Computed values

[r²SCAN+U] Ni8Rb9O17 (#1): average volume per atom = 19.5 Å³/atom
[r2SCAN meta-GGA] Ni2Ti2GeSi (#11): average volume per atom = 13.3 Å³/atom
[r2SCAN meta-GGA] Ir5NiNb2 (#123): average volume per atom = 14.4 Å³/atom
[r²SCANh] Ba2HfS4 (I4/mmm): average volume per atom = 27.6 Å³/atom